Calculated properties

Calculations on rhombohedral Al4C3 with r2SCAN meta-GGA yield an electronic contribution to the dielectric constant from r2SCAN of 7.23.

In experiments on SiO2 (phase not stated), the electronic permittivity is 2.3 (from n squared). With r2SCAN meta-GGA, we obtain for orthorhombic SiO2 (space group No. 72) an electronic contribution to the dielectric constant from r2SCAN of 2.34.

With r2SCAN meta-GGA, we obtain for tetragonal ZnGa2SnN4 (space group No. 111) an electronic contribution to the dielectric constant from r2SCAN of 6.43.

Calculations on Mg2ZrSnO6 (space group R3) with r2SCAN meta-GGA yield an electronic contribution to the dielectric constant from r2SCAN of 3.74.

With r2SCAN meta-GGA, we obtain for orthorhombic SiO(SeO3) (space group No. 62) an electronic contribution to the dielectric constant from r2SCAN of 2.76.

Calculations on Al2SiSe (space group I-42d) with r2SCAN meta-GGA yield an electronic contribution to the dielectric constant from r2SCAN of 8.94.

With r2SCAN meta-GGA, we obtain for monoclinic LiCaCuSiS4 (space group No. 14) an electronic contribution to the dielectric constant from r2SCAN of 5.10.

Calculations on cubic YHF2 (space group No. 225) with r2SCAN meta-GGA yield an electronic contribution to the dielectric constant from r2SCAN of 4.14.

Calculations on tetragonal GeS2 (space group No. 137) with r2SCAN meta-GGA yield an electronic contribution to the dielectric constant from r2SCAN of 5.88.

Calculations on Sr2PaP3 (space group C2/m) with r2SCAN meta-GGA yield an electronic contribution to the dielectric constant from r2SCAN of 10.17.

With r2SCAN meta-GGA, we obtain for CsAsO3 (space group P-421c) an electronic contribution to the dielectric constant from r2SCAN of 2.66.

With r2SCAN meta-GGA, we obtain for PTI (C2HN3) (space group No. 193) an electronic contribution to the dielectric constant from r2SCAN of 3.21.